Computed values

Q: What does HSE06@PBE give for substitutional Cl on the O site in nitratine (NaNO3) (4.17% Cl substitution)?
A: The theoretical energy gap between occupied and unoccupied states is 2.615 eV, the total magnetization of the cell is 1 Bohr magnetons and the largest local magnetic moment (spin contribution) is 0.178 Bohr magnetons.